First-principles data

We ran r²SCAN+rVV10 on C16H14BrNO2S2 in P-1 and found that its electron DOS effective mass is 6.8 m0, its conduction-band effective DOS at 300 K is 4.5e+20 cm^-3, its ΔE to next CB is 0.04 eV, its hole eff. mass is 7.0 m0, its hole DOS effective mass is 5.4 m0 and its N_v at 300 K is 3.1e+20 cm^-3.

We ran r2SCAN on ScZr2Se in Cmcm and found that its density of states at the Fermi level is 0.56 per eV per atom.

When BiPd₈Sb₂ in P1̄, No. 2 is calculated with r2SCAN, the G is 31.9 GPa, the Young's modulus E is 89.0 GPa, the transverse contraction ratio is 0.40, the D_calc is 11.3 g/cc, the incompressibility K is 141 GPa and the universal anisotropy index (5G_V/G_R + K_V/K_R − 6) is 0.58.

When AlCr₈V₃ in P3m1, No. 156 is calculated with r2SCAN, the optical absorption per unit volume of a small spherical particle in water between 400 and 700 nm is 7.4 μm²/μm³ and the optical absorption per unit volume of a small spherical particle in water between 700 and 1350 nm is 2.8 μm²/μm³.

We ran r²SCAN shifted to the HSE06 gap on V₂Bi₄O₁₁ in Cm, No. 8 and found that its static refractive index n(0) is 2.25, its ε_∞ is 5.04, its optical constant n at 589 nm is 2.33, its long-wavelength Δn is 0.012, its birefringence value (Δn) at λ = 589 nm is 0.014 and its Abbe number is 20. In the lab, Bi2VO5.5 (alloy) shows a refractive index of 2.42 (visible range, exact wavelength not stated; sol-gel film annealed at 650 C, spectroscopic ellipsometry).

We ran r²SCAN shifted to the HSE06 gap on Ti₄InCuSe₈ in R3m, No. 160 and found that its absorption threshold for vertical transitions at α = 10 μm⁻¹ is 1.27 eV and its α_direct at λ = 589 nm is 37 per μm.

We ran r2SCAN on MnGe₂ in I4/mcm, No. 140 (remark: With all its spins parallel, the crystal lies 18 meV per spin above this order in r2SCAN, which is far more than in the model. So its spins don't follow the model, and none of these values can be relied on) and found that its ⟨μ_spin(Mn)⟩ including induced moments is 2.36 μB.

We ran r2SCAN on InTi₃CN in P3̄m1, No. 164 and found that its optical absorption per unit volume of a small spherical particle in water between 400 and 700 nm is 15 μm²/μm³ and its optical absorption per unit volume of a small spherical particle in water between 700 and 1350 nm is 5.2 μm²/μm³.

When Sn₂AuMn in P3̄m1, No. 164 is calculated with r2SCAN, the tin 5p occupation number per atom is 2.8 and the DOS-weighted average of E − E_F over occupied Sn 5p states is -3.15 eV.

We ran r2SCAN on AcPt3Zn2 in P6/mmm and found that its unscreened free-electron (Drude) plasma energy is 4.92 eV, its minimum unscreened plasma energy over polarizations is 3.67 eV, its energy of the lowest plasmon mode is 13.41 eV, its Q_LSP (−ε′/ε″) at 633 nm is 0.19, its percentage of solar radiation absorbed by an opaque slab is 37 % and its VLT (10 nm film) is 26 %.

We ran r2SCAN on NbCo4Cu in F-43m and found that its unscreened plasma frequency is 3.75 eV, its r.m.s. Fermi speed is 2.48 ×10⁵ m/s, its figure of merit ρ_0λ is 9.35 ×10⁻¹⁶ Ω m² and its transport spin polarization P_t is -4 %.

We ran r2SCAN on SnAl₂Ba₃Ge in Imm2, No. 44 and found that its reflectivity for light of wavelength 450 nm is 45 %, its reflectivity for light of wavelength 550 nm is 43 %, its reflectivity for light of wavelength 633 nm is 41 % and its reflectivity for light of wavelength 650 nm is 42 %.

We ran r2SCAN on CaY2As2 in P4/mbm and found that its density of states at the Fermi level is 0.17 per eV per atom.

When Se₂F in P1, No. 1 is calculated with r²SCAN+rVV10, the hole eff. mass (7° from [011]) is 0.13 m0, the hole eff. mass (19° from [011̄]) is 2.4 m0 and the hole eff. mass (17° from bc-plane normal) is 2.5 m0.

When Al₂InY₈ in Immm, No. 71 is calculated with r2SCAN, the N_4d(E_F) of Y in states/(eV·Y atom) is 0.81, the N_5s(E_F) of In in states/(eV·In atom) is 0.014, the N_5p(E_F) of In in states/(eV·In atom) is 0.31 and the N_3p(E_F) of Al in states/(eV·Al atom) is 0.27.

When CuRb₂F₆ in I4/mmm, No. 139 is calculated with r²SCAN + spin-orbit coupling, the orbital contribution to the Cu magnetic moment with spins oriented along the c axis is 0.050 μB and the Cu orbital moment for magnetization along [110] is 0.016 μB.

We ran r²SCAN+rVV10 on Pd₃ScBa₂Sb₄ in P4̄m2, No. 115 and found that its unscreened free-electron (Drude) plasma energy is 2.81 eV, its minimum unscreened plasma energy over polarizations is 1.26 eV, its energy of the lowest plasmon mode is 12.19 eV, its percentage of solar radiation absorbed by an opaque slab is 54 %, its VLT (10 nm film) is 36 % and its spectral width of the indefinite-permittivity range is 0.00 eV.

We ran r2SCAN on AgPtLa₂ in P2₁/m, No. 11 and found that its lanthanum 5d occupation number per atom is 2.2, its DOS-weighted average of E − E_F over occupied La 5d states is -2.11 eV, its lanthanum 4f occupation number per atom is 0.2, its DOS-weighted average of E − E_F over occupied La 4f states is -2.16 eV, its platinum 5d occupation number per atom is 8.9 and its DOS-weighted average of E − E_F over occupied Pt 5d states is -3.39 eV.

We ran r²SCAN+rVV10 on InBi4 in C2/m and found that its imaginary part of the interband dielectric function at 3 eV is 7.3 and its imaginary part of the interband dielectric function at 5 eV is 3.9.

When HgTl₂NaCl₅ in Cmc2₁, No. 36 is calculated with r²SCAN+rVV10, the formation energy from the elements is -1.27 eV per atom.

We ran r2SCAN on Ga₂ZnMgCa in I4̄m2, No. 119 and found that its average Bader volume of Ca is 15.0 Å^3, its average Bader volume of Mg is 7.0 Å^3, its average Bader volume of Zn is 22.0 Å^3 and its average Bader volume of Ga is 29.1 Å^3.

When Ti₂Gd₂O₅Te₂ in I4/mmm, No. 139 is calculated with r²SCAN+rVV10, the average Bader volume of Gd is 15.4 Å^3, the average Bader volume of Ti is 7.7 Å^3, the average Bader volume of O is 14.8 Å^3 and the average Bader volume of Te is 37.7 Å^3.

We ran r²SCAN+rVV10 on C₁₀H₁₀CuN₄O₆ in P2₁/c, No. 14 and found that its volume is 9.0 Å^3/atom.

When Bi₂Pd₇SrP₂ in C2/m, No. 12 is calculated with r2SCAN, the formation energy from the elements is -0.51 eV per atom.